{"compound": "clean AlAs(001) with the c(4×4)β reconstruction", "system": "neutral Zn atom on Al's site, 1.28 nm² cell", "method": "r²SCAN+rVV10", "remark": "a carrier lies partly on the slab's underside", "mean length of the Zn atom's bonds to the host (in the third atomic layer) [Å]": 2.46, "mean length of the Zn atom's bonds to the host (in the fifth atomic layer) [Å]": 2.45, "mean length of the Zn atom's bonds to the host (in the seventh atomic layer) [Å]": 2.45, "mean length of the Zn atom's bonds to the host (in the ninth atomic layer) [Å]": 2.45}